Computed values

orthorhombic IrMoSi(210) surface in Pnma
functional: DFT-r2SCAN
work function: 4.85 eV

orthorhombic Al4SiC4(101) surface in Pnma
functional: r²SCAN+rVV10
surface energy: 2.29 J/m2